formula; space group; system; method; remark; result
layered Ruddlesden-Popper perovskite Sr₃Ti₂O₇; -; (001) film clamped to the lattice of SrMoO3, space group Fmm2, the ideal Ruddlesden-Popper cell's axes a ≤ b; r2SCAN+rVV10; "not checked against measurements; functionals give different space groups; the cell is polar, so this may be a frozen ferroelectric's response"; ionic dipole moment per unit volume from formal charges 11.3 μC cm⁻²
InGaZnO₄; P2/m; pair made of an interstitial F atom and a Si-for-Ga substitution, Ga and Zn ordered in rows, charge +1, spin 1/2, about C1 symmetry, nucleus: Ga with 4 O at 1.82 to 1.86 Å, 1.82 Å from the atom with the most spin; r2SCAN on HSE06 geometries; "a lower, rearranged state exists; the isotropic part lacks core polarization; in a test radical the isotropic part was over 25% off the all-electron value"; "Fermi contact term for ⁶⁹Ga -74.9 MHz; ⁶⁹Ga anisotropic hyperfine parameter b (A∥ = a + 2b) -0.89 MHz"
clean AlN(11-20); -; reaction Ga (adatom) + Al (top layer) → Ga (top layer) + Al (adatom) (an adatom's exchange into the top layer), 1.07 nm² cell; HSE06-D3(BJ)//r2SCAN+rVV10; not checked against measurements; energy of the products relative to the reactants 1.78 eV
gas-phase reaction TiCl4(PH3) → TiCl4 + PH3; -; -; PBE0-D3(BJ); -; "r(Ti-P), leaving ligand, reactant geometry 2.692 Å; Wiberg-Mayer bond order to the leaving group (total) 0.37; relaxed bond stiffness (inverse compliance) of the bond being cleaved 44 N/m; Σq_Bader over the atoms of the leaving ligand, reactant state 0.12 e; electronic bond dissociation energy without fragment relaxation 67 kJ/mol"
reaction Ru(EtCp)2* → Ru(EtCp)* + (EtCp)* on Ru(0001) precovered with 5.0 H per nm²; -; simulation cell of 1.59 nm² in the surface plane; harmonic transition-state theory on RPBE//rev-vdW-DF2; "the search may have missed a lower arrangement of the layer; a lower path, on which other bonds change too, may exist; the path may rise further; only an estimate, as no saddle converged; may be too fast, as any rise to the separated fragments isn't counted; the reactant is unbound in this method, so this means little"; "log10 k_fwd (s⁻¹) at 200 °C -7.3; log10 k_fwd (s⁻¹) at 300 °C -3.6; log10 k_fwd (s⁻¹) at 400 °C -1.1"
gaseous WO(OH); -; name: hydroxooxotungsten; ωB97M-V//ωB97X-D3(BJ); a ground state's spin is unsure; ΔE for anion relaxation from the neutral equilibrium structure -0.06 eV
isolated slab with 8 metal-atom layers built from bulk ferroelectric Pca21 Hf₀.₅Zr₀.₅O₂ in the (011) orientation; -; [001] polar axis, Hf and Zr on alternating atomic planes, HF adsorbed on both surfaces at 1 per 37 Å² each; r2SCAN+rVV10; "not checked against measurements; it may have no barrier to the lower form; only metastable"; "cation-plane spacing d(1–2), numbered inwards from the face at the positive end of the polarisation 1.469 Å; cation-plane spacing d(2–3), numbered inwards from the face at the positive end of the polarisation 1.975 Å; cation-plane spacing d(3–4), numbered inwards from the face at the positive end of the polarisation 1.717 Å; cation-plane spacing d(4–5), numbered inwards from the face at the positive end of the polarisation 1.903 Å; cation-plane spacing d(5–6), numbered inwards from the face at the positive end of the polarisation 1.672 Å; cation-plane spacing d(6–7), numbered inwards from the face at the positive end of the polarisation 1.941 Å"
formation of Pt(CH₂CHCH₂)* and CH₃CHCH₂* from Pt(CH₂CHCH₂)₂* and H* on the Si-terminated (011) facet of PtSi (unit cell with b < a < c); -; -; r2SCAN+rVV10//rev-vdW-DF2; "the same calculation in rev-vdW-DF2 missed its lab check; the saddle is only one stage's, and another may be higher; DFT didn't follow the whole path"; transition-state energy relative to the separately adsorbed reactants 2.05 eV
bare C54-TiSi2(001); -; "reaction Ru(chd)(CO)3 → Ru(chd)(CO)2* + CO* (with further changes of bonds; Ru(chd)(CO)3 = tricarbonyl(1,3-cyclohexadiene)ruthenium), 1.57 nm² cell"; r2SCAN+rVV10; "not checked against measurements; other bonds change too; the slab has a lower form"; reaction energy to the adsorbed products, relative to the separated reactants -3.47 eV
β-Si₃N₄(0001) surface terminated with 6.0 Si-H and 6.0 NH groups per nm²; -; reaction N-H* + HfCl4 → N-HfCl3* + HCl, at a gas pressure of 10 Pa, in a 1.50 nm² simulation cell; transition-state theory on r2SCAN+rVV10; "this method missed its lab check on sticking probabilities; a lower path may exist; with estimated vibrations"; "lg(r_net / s⁻¹) per site, competing pathways excluded, T = 150 °C -20.2; lg(r_net / s⁻¹) per site, competing pathways excluded, T = 250 °C -16.5; lg(r_net / s⁻¹) per site, competing pathways excluded, T = 350 °C -14.0; lg(r_net / s⁻¹) per site, competing pathways excluded, T = 450 °C -12.2"
amorphous In-Ga-Zn-O (In:Ga:Zn = 2:1:1); -; "Zn atom (bonded to 4 O; 3.98 Å from the defect) at interstitial H (charge -1; as H on metal; nearest metals Ga at 1.7 Å, Ga at 1.7 Å, Ga at 2.8 Å, Ga at 3.1 Å and Zn at 3.3 Å)"; LAK on r2SCAN geometries; "such values missed their lab check; a learned potential made the glass; usually not the lowest form at this charge"; ⁶⁷Zn C_Q 26.7 MHz
HfO₂ with the monoclinic P21/c structure and dual cation substitution by Y (6.25%) and Ta (6.25%); -; ε_xx = ε_yy = -2% referred to the polar phase's (001) plane, this phase's own lowest-energy orientation, one SQS realization, Hf₂₈Y₂Ta₂O₆₄; DFT-LDA; not checked against measurements; "mean static k value at fixed strain 17.1; out-of-plane static permittivity at fixed strain, long axis along the film normal and twofold axis in plane 14.5; orientationally averaged ε_∞ 5.06; lowest eigenvalue of the clamped static dielectric tensor 14.2; middle eigenvalue of the static dielectric tensor at fixed strain 18.0; highest principal static k value at fixed strain 19.1"
the reactant complex of the gas-phase oxidative addition Mo(CO)5 + SiH2Cl2 → Mo(SiH2Cl)Cl(CO)5; -; singlet; PW6B95-D3(BJ)//ωB97X-D3(BJ); not checked against measurements; H_rel (298 K, separated reactants as zero) -75.3 kJ/mol
beta-Ga₂O₃; C2/m; pair made of interstitial O and a Si-for-Ga substitution, charge 0, spin 1/2, on the Ga site with 4 O at a mean 1.84 Å, about C1 symmetry, nucleus: O with 1 Si at 1.70 Å, part of the defect and with the most spin; DD-PBE0 on HSE06 geometries; this charge is never the stable one; "a_iso(¹⁷O) -40.3 MHz; b(¹⁷O) in A∥ = a + 2b -114 MHz; nuclear quadrupole coupling constant of ¹⁷O -9.37 MHz; net unpaired spin inside the atomic Voronoi polyhedron 0.668 electrons"
InCl₃ on fluorinated α-Al₂O₃(0001), bridging F density 15.3 × 10¹⁴ cm⁻²; -; undissociated, 0.73 molecules/nm²; HSE06-D3//r2SCAN+rVV10; "not checked against measurements; counts from the monomer, though the vapour can be largely dimers"; E_ads (negative for stable adsorption) -0.61 eV
(CH₃)₃CN* + O* → CH₃C(CH₂)(CH₃)N* + OH* on Mo(110); -; -; optB88-vdW//rev-vdW-DF2; not checked against measurements; surface reaction energy ΔE, each adsorbate in its own cell 0.96 eV
ZrN; Fm3̄m; randomly distributed substitutional H on N sites, 2.9 defects per 100 lattice sites, i.e. 6% of the N sublattice, static lattice, directionally averaged; PBEsol + Kubo-Greenwood; not checked against measurements; "residual resistivity ρ_0 31.6 μΩ cm; specific residual resistivity of the defects ρ_0/c 11 μΩ cm per % of sites"
amorphous form of In₂O₃; -; O atom (bonded to 3 In at 2.06 to 2.13 Å), quenched sample no. 4, free of defects; LAK on r2SCAN geometries; "such values missed their lab check; a learned potential made the glass"; ¹⁷O C_Q 4.84 MHz
amorphous SiO₂ with 4.1 OH per 100 Å² of surface; -; "reaction O-H* + RuCp2 → O-Ru(C5H5)* + CpH (RuCp2 = bis(cyclopentadienyl)ruthenium) at a full inhibitor layer of bis(dimethylamino)dimethylsilane (bound by SiMe2(NMe2)2 + H* → SiC4H12N* + C2H7N; 2.1 per nm²), less one molecule per cell,, at a gas pressure of 10 Pa, in a 1.45 nm² simulation cell"; transition-state theory on optB88-vdW//r2SCAN+rVV10; "not checked against measurements; one patch of a glass that a learned potential made; the reference layer relaxed to a lower form; the slab has a lower form; with estimated vibrations"; "Arrhenius activation energy at 250 °C, relative to the adsorbed state 2.18 eV; base-10 logarithm of the unimolecular rate constant from the adsorbed state in s⁻¹ at 250 °C -9.4; log10 of the reverse rate constant in s⁻¹ at 250 °C 4.9; −k_B d ln k_des/d(1/T) of the gaseous product at 250 °C 1.20 eV; log10 k in s⁻¹ for the product desorption step at 250 °C 6.4; log10 of the reactive sticking probability at 250 °C -17.6"
wurtzite-type GaN with calcium substituted on 16.7% and tantalum on 8.33% of the cation sites; -; 0 GPa, Ga₃₆Ca₈Ta₄N₄₈ quasirandom supercell, single configuration; HSE; not checked against measurements; "lattice constant a 3.309 Å; cell parameter c 5.289 Å"
B-doped wurtzite AlN with B on 16.7% of cation sites; -; (0001)-oriented film at -2% biaxial strain, single Al₄₀B₈N₄₈ special quasirandom structure; r²SCAN; the same calculation in r2SCAN+rVV10 missed its lab check; "electronic dielectric constant in the basal plane 4.27; ε∞ (E ∥ c) 4.58"
clean (110) surface of tungsten; -; "MoOCl4 adsorbed on a full inhibitor layer of butylphosphonic acid (bound by BuPO3H2 → PC4H10O3* + ½ H2; 5.4 per nm²), at a gas pressure of 10 Pa, in a 1.48 nm² simulation cell"; transition-state theory on optB88-vdW//r2SCAN+rVV10; "not checked against measurements; each molecule is taken to wait as the bound ion; the adsorbed precursor is ionized, so this holds only at about one per cell; with estimated vibrations"; log10 θ_eq of the intact molecule at 400 °C, neglecting reactions 0.0
the aqueous cleavage of the Sn-O bond of Sn(CH3)(OH)2-OSn(OH)2CH3 (a cluster model of a tin-oxo resist) by water; -; 3 further explicit waters, in pure water, hydrolysis; PBE0-D3(BJ)/SMD//B3LYP-D4; "this method missed its lab check; includes the metal's uptake of water; the metal may hold too few waters; forms with a further bridge, which can be much lower, were left out"; "relative Gibbs energy of the pre-reactive complex (25 °C, separated reactants as zero) -2.0 kJ/mol; G(TS) − ΣG(isolated reactants) for Sn–O bond cleavage at 25 °C 17.4 kJ/mol; ΔG_PC relative to isolated reactants (T = 25 °C) 4.2 kJ/mol"
Cl + Ru system (two neutral atoms in free space); -; lowest state found, referenced to the free atoms; scalar-relativistic CCSD(T); not checked against measurements; "interaction energy ΔE_int at 1.4 Å 14.88 eV; interaction energy ΔE_int at 1.5 Å 8.175 eV; interaction energy ΔE_int at 1.6 Å 3.584 eV; interaction energy ΔE_int at 1.8 Å -1.278 eV; interaction energy ΔE_int at 2 Å -3.082 eV"